At the HSE06 at r²SCAN's lattice level, a complex of a nitrogen substitutional on oxygen and a magnesium substitutional on indium in bixbyite In2O3 (C1 geometry, q = +1) shows a N-O bond distance at the defect site of 1.358 Å and an average distance between the defect Mg atom and 2 neighboring O atoms of 2.022 Å.
According to PBEsol at r²SCAN's lattice, N on O's site in HfZrO4 (space group Pc) (polar orthorhombic phase, Hf and Zr in alternate (001) planes, charge +2, at a 3-fold site of O, C1 symmetry) has a N-O bond distance at the defect site of 1.388 Å.